Simulation summary

With AM05, we obtain for NiSi2P3 (space group Cm) (Imm2 order) a density of states N(E) averaged over approximately EF ± 0.4 eV of 0.259 states/eV per atom. With optB88-vdW, we obtain for SrIrRhO6 (space group P-31c, trigonal) a density of states N(E) averaged over approximately EF ± 0.4 eV of 0.681 states/eV per atom, a near-EF spin polarization of 7.85 % and a max. atomic spin moment ms of 0.733 μB.